With rVV10, we obtain for a slab model of the (110) surface of W₅As₄ (about 14 Å thick) a density of states within about 0.2 eV of the Fermi energy of 0.575 states/eV per atom.
Calculations on Cl on the Te site (site 3 of 8) in ordered Cd₀.₈₇₅Zn₀.₁₂₅Te (space group P3m1, no. 156) (1 in 24) with DFT (r2SCAN) yield a lattice constant a of 4.596 Å, a lattice parameter c of 30.12 Å, a doped-site bond distance d_avg, averaged over the 4 nearest neighbours of 2.830 Å and a volume change per atom of 0.022 %.
Calculations on MnFe4 (space group R-3m) with HISS yield a density of states within about 0.4 eV of the Fermi energy of 0.303 states/eV per atom, a spin polarisation in the vicinity of the Fermi level of -43.16 % and a maximum local spin moment of 3.775 Bohr magnetons.
With hybrid DFT (HSE06), we obtain for Mn₃Ir₂Se₈ (space group C2/m, no. 12) (remark: not the ground state) a net magnetic moment μ of 0.85 Bohr magnetons per atom.
With DFT (r2SCAN), we obtain for the (100) surface of BaGa3Al (space group I4mm) (9.1 Å film) an average nearest-neighbor distance of 2.823 Å, a slab thickness d between the centres of the outermost atoms of 7.242 Å and a shortest nearest-neighbor distance of 2.627 Å.
Calculations on Ba on the Sr site in Sr₂RuAlO₆ (space group Fm-3m, no. 225) (1 in 8) with PET-OMat-S (machine-learned potential) (remark: not the ground state) yield a substitution energy of 0.59 eV.
Calculations on a neutral Sb-site vacancy in VFeSb (space group P6₃/mmc, no. 194) (36-atom cell, from the pure elements) with DFT-PBEsol yield an E_f of -1.18 eV.
With DFT (LDA), we obtain for a two-dimensional structure of alpha-SnO (3 layers) an E_vac − E_VBM of 4.56 eV. Measurements on SnO (P4/nmm) find an ionisation energy of 4.65 eV (film, p-type, measured in air, photoelectron spectroscopy in air).
Calculations on Mg₃CdZn₂S₆ (space group Cm, no. 8) with hybrid DFT (HSE06) yield a theoretical band gap of 3.06 eV.
Calculations on ScNbO₄ (space group Pnc2, no. 30) with DFT (r2SCAN) yield a lattice constant a of 5.105 Å, a length of lattice vector b of 4.813 Å and a lattice parameter c of 5.705 Å.
With HISS, we obtain for the (010) surface of Ag2SiSeTe2 (space group Cmc21) (3.7 Å film) an electron affinity χ of 3.41 eV.
With PET-OMat-S (machine-learned potential), we obtain for HfCu₃ (space group Pmmn, no. 59) a volume per atom of 14.1 A^3/atom.
With DFT (r2SCAN), we obtain for Sn substituting for Al (site 1 of 3) in WAl5 (space group P6322) (1 in 30) a density of states within about 0.4 eV of the Fermi energy of 0.204 states/eV per atom.
With hybrid DFT (HSE06), we obtain for Mo on the Ti site (site 3 of 3) in Ti₃W₃Al₂C₄ (space group P3m1, no. 156) (11.1% Mo) a density of states within about 0.4 eV of the Fermi energy of 0.341 states/eV per atom.
Calculations on SrRhCoSi₂ (space group I-4m2, no. 119) with LDA (VWN) yield a density of states within about 0.2 eV of the Fermi energy of 0.387 states/eV per atom.
Calculations on TiGe2O6 (space group C222) with hybrid DFT (HSE06) yield a theoretical band gap of 5.93 eV.
With DFT-PBEsol, we obtain for the (1 0 0) facet of K₃OBr (space group P4/mbm, no. 127) (18.2 Å film) a surface energy γ of 0.27 J/m2.
Calculations on Hf substituting for V in V4Co5Sb5 (space group I-4) (1 in 8) with DFT (LDA) (remark: doubtful: it includes the strain energy of another functional's geometry) yield a substitution energy of -0.50 eV.
Calculations on the (1 0 0) facet of Ti₃Ta (space group Imm2, no. 44) (7.0 Å film) with rev-vdW-DF2 yield a density of states within about 0.2 eV of the Fermi energy of 1.537 states/eV per atom.
With DFT (r2SCAN), we obtain for PdNiIn₂Bi (space group P3m1, no. 156) a density of states within about 0.4 eV of the Fermi energy of 0.476 states/eV per atom.
With DFT-PBEsol, we obtain for CoPt₃ (space group Pm-3m, no. 221) a theoretical band gap of 0.00 eV.
With DFT-PBEsol, we obtain for a neutral Sn-site vacancy in PbSn₂SSe₂ (space group I4/mmm, no. 139) (30-atom cell, from the pure elements) an E_f of 0.87 eV.
With DFT (r2SCAN), we obtain for a neutral Ni-on-Cu antisite in TiNi₂Cu (space group P4/mmm, no. 123) (32-atom cell) an average outward breathing displacement of the defect's nearest neighbours of -0.004 Å and a max. displacement of host atoms of 0.070 Å.
Calculations on H substituting for O (site 1 of 2) in paramontroseite VO2 (space group Pnma) (1 in 16) with DFT-PBEsol yield a density of states within about 0.4 eV of the Fermi energy of 0.531 states/eV per atom, a spin polarisation in the vicinity of the Fermi level of 84.93 %, a cell spin magnetic moment of 9 Bohr magnetons and a maximum local spin moment of 0.973 Bohr magnetons.